{"compound": "Sr-La-Au compound SrLa3Au4", "space_group": "P4/mmm, #123", "system": "neutral strontium antisite on the lanthanum site (site 2 of 3), 32-atom supercell, elemental reference states", "method": "HSE06", "remark": "doubtful: it includes the strain energy of another functional's geometry", "defect formation energy [eV]": 0.17}